bare Ru(0001) surface, band of the C-C stretch of CH2 bonded to C and two Ru (mixed with the scissor of CH2 bonded to C and two Ru; one mode per cell) at the reacting site after the step Et* → CH2=CH2* + H* (earlier: Et is adsorbed alone), 1.0 nm² supercell by rev-vdW-DF2 (remark: the product may have lower forms) => mean length of the stretching bonds 1.454 Å
amorphous ternary oxide containing gallium and zinc in a mole ratio of 2 to 1, H atom (neighbours Zn at 1.66 Å (which has 4 O), Ga at 1.69 Å (3 O); nearest O at 2.60 and 2.60 Å) at interstitial H (charge -1; as H on metal; nearest metals Zn at 1.7 Å, Ga at 1.7 Å, Ga at 3.2 Å, Ga at 3.3 Å and Ga at 3.4 Å) by r2SCAN (remark: such values missed their lab check, which had only other elements; a learned potential made the glass; usually not the lowest form at this charge; includes a lasting rearrangement of the glass) => quadrupole coupling C_Q of ²H 0.065 MHz, field-gradient asymmetry η 0.45
the gas-phase ligand exchange MoOCl4 + In(CH3)3 → MoO(CH3)Cl3 + In(CH3)2Cl by r2SCAN-D4//ωB97X-D3(BJ) (remark: not checked against measurements; part of the path wasn't followed, so the barrier may be higher) => transition-state enthalpy at 298 K (relative to the separated reactants, singlet path) -17.1 kJ/mol
reaction Al(Me-amd)(CH3)* → Al(CH3)* + Me-amd* on Al/Cu-terminated θ-CuAl2(101), Me-amd: N,N'-dimethylacetamidinate by harmonic transition-state theory on optB88-vdW//rev-vdW-DF2 (remark: the same calculation in rev-vdW-DF2 missed its lab check on barriers) => log10 of the forward rate constant in s⁻¹ (200 °C) 5.8, log10 of the forward rate constant in s⁻¹ (300 °C) 6.8, log10 of the forward rate constant in s⁻¹ (400 °C) 7.5, log10 of the backward rate constant in s⁻¹ (300 °C, per site at unit coverages) 10.1
amorphous ternary oxide containing indium and zinc in a mole ratio of 2 to 1, In atom (bonded to 5 O; 2.64 Å from the defect) at interstitial H (charge +1; as a hydroxyl; nearest metals In at 2.6 Å, In at 2.6 Å, In at 2.7 Å, Zn at 2.8 Å and Zn at 2.9 Å) by r2SCAN (remark: such values missed their lab check, which had only other elements; a learned potential made the glass) => quadrupole coupling C_Q of ¹¹⁵In -339 MHz, field-gradient asymmetry η 0.88
amorphous oxide with a metal composition of In:Ga:Zn = 1:3:6, Zn atom (bonded to 4 O and 1 H; to 4 O without the defect; 2.00 Å from the defect) at interstitial H (charge -1; as H on metal; nearest metals Zn at 1.7 Å, Zn at 1.9 Å, Zn at 2.0 Å, Zn at 3.1 Å and Zn at 3.4 Å) by LAK on r2SCAN geometries (remark: such values missed their lab check; a learned potential made the glass; usually not the lowest form at this charge; includes a lasting rearrangement of the glass) => quadrupole coupling C_Q of ⁶⁷Zn -26.0 MHz
HfB2 in P6/mmm, interstitial N, most stable site, N next to 2 B, N taken from NH3 with release of H2 by PBEsol on rescaled r2SCAN geometries (remark: not checked against measurements) => solution energy (without zero-point energy) 4.73 eV, solution energy (with zero-point energy from r2SCAN) 4.34 eV
amorphous ternary oxide containing indium and zinc in a mole ratio of 5 to 1, O atom (bonded to 2 In and 1 Zn; 2.89 Å from the defect) at interstitial H (charge -1; as a hydroxyl; nearest metals In at 2.6 Å, In at 2.6 Å, In at 2.7 Å, Zn at 2.9 Å and In at 2.9 Å) by HSE06 on r2SCAN geometries (remark: such values missed their lab check; a learned potential made the glass; it may ionize in a larger cell; metals trap two of the electrons, and in HSE06 such forms are almost never as stable as charge +1; includes a lasting rearrangement of the glass; the sign means little, as η is near 1) => quadrupole coupling C_Q of ¹⁷O -4.19 MHz
the aqueous cleavage of the Si-Si bond of SiH(NH2)2-SiH3 (a cluster model of silicon-rich nitride) by HF, 3 further explicit waters, etchant at 1 mol/L, associative path by PBE0-D3(BJ)/SMD//B3LYP-D4 (remark: this method missed its lab check; the change with temperature is unreliable; probably overstates the barrier, as another protonated group would leave first) => log10 of the Eyring rate per bond in s⁻¹ (80 °C, 1 mol/L of etchant) 4.1
bare WC(0001), ending in W, ordered monolayer of the amine C18H39N (R-NH2 → RNH2*, R = octadecyl), 4.55 molecules per nm², 1 per cell by rev-vdW-DF2 (remark: this kind of calculation missed its lab check) => monolayer thickness (from the uncoated surface's top atom to the molecules', not counting H) 20.4 Å
an extra Au atom in amorphous Ru50Ti50, relaxed from the largest voids, mean over sites by RPBE on r2SCAN geometries (remark: not checked against measurements; a learned potential made the glass; other atoms move most in some hops) => solution energy at the easiest hop's saddle (against bulk Au) 1.15 eV
gaseous HfCpH, name: (cyclopentadienyl)hydridohafnium by binary-encounter-Bethe (BEB) theory on G0W0 levels//ωB97X-D3(BJ) (remark: not checked against measurements; a ground state's spin is unsure; spin-contaminated; a structure keeps a stray imaginary mode) => peak total electron-impact ionization cross section 18.6 Å², electron energy at the peak of the ionization cross section 64 eV
wurtzite GaN, arsenic–manganese defect pair (As_N–Mn_Ga), q = -1, S = 5/2, approximately C_3v symmetry by PBEsol on HSE06 geometries => net spin on all the As atoms 0.08 electrons, net spin on all the Ga atoms 0.25 electrons, net spin on all the Mn atoms 4.17 electrons, net spin on all the N atoms 0.50 electrons
a shorted capacitor of wurtzite Al0.86B0.14N (0001) between Mo-ended MoN(0001) electrodes, 8 cation planes thick, ordered alloy with zigzag chains of the rarer cation, NiAs-type MoN strained to fit the film, single domain, planes counted from the interface that the polarization points away from by r2SCAN+rVV10 (remark: not checked against measurements; the electrode is strained by up to 6.4%; an interface reacted) => out-of-plane polar cation-anion offset in cation plane 1 0.61 Å, out-of-plane polar cation-anion offset in cation plane 2 0.56 Å, out-of-plane polar cation-anion offset in cation plane 3 0.56 Å, out-of-plane polar cation-anion offset in cation plane 4 0.56 Å, out-of-plane polar cation-anion offset in cation plane 5 0.56 Å, out-of-plane polar cation-anion offset in cation plane 6 0.57 Å
cubic diamond (C), tin–vacancy defect pair (Sn_C–Vac_C), charge +1, spin 1/2, about C2h symmetry, nucleus: C with 4 C at 1.52 to 1.55 Å, 2.41 Å from the atom with the most spin, mean of 4 alike by DD-PBE0 on HSE06 geometries => isotropic ¹³C hyperfine coupling a 8.76 MHz, axial ¹³C hyperfine coupling b (A∥ = a + 2b) 2.45 MHz, net spin on the atom (in its Voronoi cell) 0.016 electrons
hydroxylated wurtzite ZnO(0001) surface with a bridging OH density of 5.6 nm⁻², reaction O-InMe(dmp)* + H2O → O-In(OH)(dmp)* + CH4 (co-reactant's ligand exchange; following O-H* + InMe2(dmp) → O-InMe(dmp)* + CH4; the grafted In is bonded to one O and one OH of the surface; dmp = 3-dimethylaminopropyl), surface cell area 1.08 nm² by transition-state theory on ωB97M-V//r2SCAN+rVV10 (remark: r2SCAN+rVV10 missed its lab check on barriers; a higher saddle may lie on the way; other bonds change too; the polar slab has an unscreened field; the reference surface relaxed to a lower form) => log10 of the rate of crossing the barrier in s⁻¹ (from the gas at 1 Torr, per free site, 200 °C) -4.9, log10 of the rate of crossing the barrier in s⁻¹ (from the gas at 1 Torr, per free site, 300 °C) -3.7, log10 of the rate of crossing the barrier in s⁻¹ (from the gas at 1 Torr, per free site, 400 °C) -2.8, log10 of the rate constant of crossing the barrier in s⁻¹ (from the adsorbed state, 100 °C) -7.5, log10 of the rate constant of crossing the barrier in s⁻¹ (from the adsorbed state, 200 °C) -3.0, log10 of the rate constant of crossing the barrier in s⁻¹ (from the adsorbed state, 300 °C) -0.1
the reaction Ni(CO)4* → Ni(CO)3* + CO* on Ni/Si-terminated NiSi(111) precovered with 7.8 Ni per nm², 1.16 nm² cell by RPBE//rev-vdW-DF2 (remark: the saddle is mainly another motion than the bond's breaking) => energy of the transition state relative to the gas-phase reactant -1.22 eV
clean TiC(100) surface, ordered monolayer of the thiol C4H10S (R-SH → RS* + ½ H2, R = butyl), 2-molecule cell, 4.29 molecules/nm² by rev-vdW-DF2 (remark: not checked against measurements) => reaction energy per molecule (from the uncoated surface and the gas, negative if favourable) -0.96 eV, reaction energy per area (from the uncoated surface and the gas, negative if favourable) -4.1 eV/nm², work function of the uncoated surface 4.70 eV
OH adsorbed on Al/Ru-terminated RuAl(110), 1.01 nm² surface supercell by RPBE//rev-vdW-DF2 (remark: not checked against measurements; the surface itself rearranges) => mean formation energy per adsorbate (13.8 per nm², against H2O(g) and H2(g)) -0.16 eV, mean formation energy per adsorbate (15.8 per nm², against H2O(g) and H2(g)) -0.05 eV
V_As near the interface of coherently strained Al0.25Ga0.75As on GaAs(001), 6.4 Å inside the GaAs layer from interface no. 1, 4-fold Ga coordination by HSE06 (remark: one site in one model; a metastable level; this method missed its lab check) => vertical level above valence band of GaAs (charge +1 to 0) 1.16 eV, relaxation energy after the vertical transition (charge +1 to 0) 0.41 eV, vertical level above valence band of GaAs (charge 0 to +1) 0.37 eV, relaxation energy after the vertical transition (charge 0 to +1) 0.38 eV, mass-weighted displacement ΔQ between the charge states (+1/0) 6.3 amu^½ Å
freestanding ZrO2 membrane with (010) faces and 6 cation layers, derived from the polar oIII polymorph (Pca2_1), polarization along c, 2×1 supercell, unpassivated, 1 Ge on Zr sites per 54 Å², in the surface cation layer by one-shot HSE06 on r2SCAN+rVV10 orbitals and geometries (remark: not checked against measurements) => solution energy (taking up rutile GeO2 and giving off monoclinic ZrO2) -0.318 eV per Ge
(101)-oriented alpha-cristobalite SiO2 with a silanol number of 4.9 OH/nm2 (all single silanols), reaction O-H* + SiH3Cl → O-SiH3* + HCl (first ligand exchange), 1.63 nm² surface cell by transition-state theory on RPBE//r2SCAN+rVV10 (remark: r2SCAN+rVV10 missed its lab check on barriers) => log10 of the rate of crossing the barrier in s⁻¹ (from the gas at 1 Torr, per free site, 100 °C) -14.2, log10 of the rate of crossing the barrier in s⁻¹ (from the gas at 1 Torr, per free site, 200 °C) -10.9, log10 of the rate of crossing the barrier in s⁻¹ (from the gas at 1 Torr, per free site, 300 °C) -8.8, log10 of the rate of crossing the barrier in s⁻¹ (from the gas at 1 Torr, per free site, 400 °C) -7.3
cubic Nb in Im-3m, cubic, Rh solute substituting for Nb at the edge dislocation with Burgers vector 1/2⟨111⟩, b = 1/2⟨111⟩, ξ ∥ ⟨112⟩, (110) glide plane, defect repeated periodically every 8.0 Å along the line by PBEsol => distance from Rh to its nearest atom (at the core) 2.51 Å, Löwdin charge of Rh (at the core) 0.20 e, distance of its best site from the core's centre 0.9 Å, excess Voronoi volume of its best site in the clean core -3.1 %
an O vacancy near the interface of HfO2 on Si(001), 1.1 Å into the amorphous HfO2 from interface 1, the upper (001) face of Si against HfO2, total charge 0, reaction: the O vacancy + H2 → 2 H on its cations by r2SCAN + transition-state theory with a kT/h prefactor (remark: one path at one site in one model; the bonds that change differ from those named; more than one step, with one saddle converged; not checked against measurements) => log10 of the zero-point-corrected reverse rate per second (at 125 °C) 0.6, log10 of the zero-point-corrected reverse rate per second (at 400 °C) 5.9
gaseous InHEt2, name: diethylhydridoindium by G0W0@ωB97X-D3(BJ)//ωB97X-D3(BJ) => binding energy of occupied level 1 (counted from the highest, with levels of like energy grouped) 8.8 eV
the aqueous cleavage of the Si-O bond of Si(OH)2-O in the ring Si(OH)2O(SiH2O)2 (a cluster model of strained SiO2) by HO2⁻ (keeping its O-O bond), 3 further explicit waters, etchant at 1 mol/L, associative path by r2SCAN-D4/SMD//B3LYP-D4 (remark: this method missed its lab check) => Gibbs energy of the reactant complex relative to the separated reactants (25 °C) -27.1 kJ/mol, Gibbs energy of the first transition state relative to the separated reactants (Si-O forms, 25 °C) 18.0 kJ/mol, Gibbs energy of the intermediate relative to the separated reactants (adduct, 25 °C) -5.3 kJ/mol, Gibbs energy of the second transition state relative to the separated reactants (Si-O breaks, 25 °C) 26.7 kJ/mol, Gibbs energy of the product complex relative to the separated reactants (25 °C) -22.2 kJ/mol
Ag at the Rh(111)/TaN(0001) coincidence interface with Ta-terminated WC-type TaN, Γ = 1/1.00 atoms/nm², 16:13 interface supercell, twisted by 13.9°, TaN lattice strained 1.5% and 1.5% by r2SCAN (remark: this method missed its lab check; an idealized interface, with no sites tried inside the TaN; the host has moments that may be an artifact; the conductor would break within itself first) => Rice-Wang change in the work of separation per solute atom (negative if embrittling) (solute on the TaN fracture surface) -1.14 eV, change in the work of separation per area (solute on the TaN fracture surface) -0.18 J/m²
post-reaction complex of the abstraction WBr5 + SiCl3 → WBr4 + SiBrCl3 in the gas phase, spin triplet by PBE0-D3(BJ)//ωB97X-D3(BJ) (remark: not checked against measurements; strong spin-orbit coupling is left out) => enthalpy at 298 K relative to the separated reactants -202.2 kJ/mol
clean InAs(110), etch step *AsH2 + *AsH → *As + AsH3(g) (AsH3 forming from AsH2 and a neighbouring AsH; once the site has reacted with 3 HBr), surface unit cell of 1.57 nm² by r2SCAN+rVV10 (remark: not checked against measurements; a better way to the gas may need less; includes a rearrangement after desorption) => desorption energy of the gaseous product -0.11 eV
Rh interstitial in a-As2Se3, energetically preferred site of each cell, arithmetic mean over cells by DD-PBE0 on r2SCAN geometries (remark: not checked against measurements; a learned potential made the glass; the guest binds to a flaw of the glass in some cells) => transition level above valence band (+3/+1) 0.37 eV, transition level above valence band (+1/-1) 0.89 eV
CH3CH2I adsorbed on the Mo(110) surface precovered with 1.8 × 10^14 CH2CHCHCH2/cm², 1.12 nm² surface supercell by rev-vdW-DF2 (remark: the layer has a lower arrangement that the search missed) => shortest bond from adsorbate I to surface Mo 2.79 Å, C-H bond length within the adsorbate 1.10 Å, C-C bond length within the adsorbate 1.51 Å, C-I bond length within the adsorbate 2.32 Å
h-BN in P63/mmc, O on N's site next to a vacancy of B, at the measured lattice, charge -1, spin 1/2, about C2v symmetry, nucleus: B with 3 N at 1.43 to 1.45 Å, 3.77 Å from the atom with the most spin, mean of 2 alike by DD-PBE0 on HSE06 geometries => isotropic ¹¹B hyperfine coupling a 1.83 MHz, axial ¹¹B hyperfine coupling b (A∥ = a + 2b) 0.53 MHz, quadrupole coupling eQVzz/h of ¹¹B 3.72 MHz, net spin on the atom (in its Voronoi cell) 0.002 electrons